Calculated properties

* rhombohedral HfSi3C2Ge2 (R3m): DFT-PBEsol cell volume per atom 14.8 Å³ per atom
* Sr3MnGaO6 (C2/c): PBE+U cell volume per atom 13.9 Å³ per atom